Computed values

r²SCAN predicts that an O atom (bonded to 3 Ga; 3.04 Å from the defect) at interstitial H (charge -1; as H on metal; nearest metals Zn at 1.7 Å, Ga at 1.7 Å, Ga at 2.6 Å, Ga at 2.6 Å and Ga at 3.3 Å) in amorphous Ga-Zn oxide (Ga:Zn = 5:1) (remark: not checked against measurements; a learned potential made the glass; usually not the lowest form at this charge; without the cell's charged background, about 0.2 eV higher per unit of positive charge; with the core hole its sign may differ) has an initial-state O 1s core-level binding energy shift relative to the O average in the defect-free film of -0.16 eV and an initial-state O 1s core-level binding energy shift relative to the same atom in the defect-free structure of -0.11 eV. LAK on r2SCAN geometries predicts that an O atom (bonded to 3 In; 2.82 Å from the defect) at an O vacancy (charge +2; the missing O was bonded to 3 In and 1 Zn; nearest metals In at 2.3 Å, Zn at 2.4 Å, In at 2.7 Å, In at 2.8 Å and In at 3.0 Å) in amorphous ternary oxide containing indium and zinc in a mole ratio of 2 to 1 (remark: such values missed their lab check; a learned potential made the glass; includes a lasting rearrangement of the glass) has an oxygen-17 quadrupolar coupling C_Q of 3.90 MHz. r2SCAN+rVV10 predicts that the band of the rock of CH3 bonded to Si (mixed with the antisymmetric Si-C stretch of CH3 bonded to Si; the 3rd highest in wavenumber of 3 such; 2 modes per cell) at the reacting site after the step Si-H* + SiMe3Cl → Si-SiMe3* + HCl on H-terminated Si(100)-(2×1) (one H per dimer atom) (1.2 nm² supercell) (remark: the product may have lower forms) has an ω_harm (intensity-weighted mean) of 687 cm^-1 and a harmonic freq. (deuterated, H → D) of 530 cm^-1. r2SCAN+rVV10 gives the etch step (*O)SiF3 + *Si-F → *O-*Si + SiF4(g) (SiF4 leaving, with a neighbour's F; once the site has reacted with 2 HF) on non-crystalline SiO₂ bearing 4.1 fluorine atoms per nm² (initial d(Si-F) = 1.56, 1.57, 1.57 Å and d(Si-O) = 1.60 Å at the reacting Si, 1.60 Å bond broken, cell area 1.45 nm²) (remark: one patch of a glass that a learned potential made; one site of one small amorphous model; the surface is metastable, as it has a lower form; charges from the smooth valence density) a transition-state Bader charge q of the reacting oxygen atom of -1.62 e and a transition-state Bader charge q of the reacting fluorine atom of -0.84 e. rev-vdW-DF2 gives CH3CHOH adsorbed on Mo(110) precovered with 1.1 PhMe per nm² (1.75 nm² surface supercell) (remark: this method missed its lab check on clean surfaces; the clean surface's cell may differ in width) a change in E_ads with respect to the pristine surface (positive = less strongly bound) of 0.07 eV. r²SCAN predicts that an In atom (bonded to 6 O; 3.69 Å from the defect) at an O vacancy holding two H (charge 0; as two H on metals; the missing O was bonded to 3 In and 1 Zn; nearest metals In at 2.0 Å, In at 2.1 Å, Zn at 2.5 Å, In at 2.6 Å and Zn at 3.2 Å) in amorphous In-Ga-Zn oxide (In:Ga:Zn = 2:1:3) (remark: such values missed their lab check, which had only other elements; a learned potential made the glass; the sign means little, as η is near 1) has a C_Q(¹¹⁵In) of -184 MHz and an EFG asymmetry parameter η of 0.90. RPBE on r2SCAN geometries gives Os on the Hf site in hafnium diboride [P6/mmm] (remark: not checked against measurements; may not be converged with the cell's size) a solution energy of Os relative to bulk Os and bulk Hf of 5.08 eV. PBEsol (partly with r2SCAN force constants) + T-matrix and Boltzmann transport gives the P interstitial in gallium nitride (uncharged, 1 unpaired spin per defect, 1×10^20 defects per cm³, mean over directions) (remark: the same calculation in r2SCAN missed its lab check; leaves out scattering by the defect's spin or reorientation; from a small supercell, whose images affect the defect strongly) a κL reduction at 300 K of 58 % and an increase in thermal resistivity at 300 K of 6.3 m K/kW.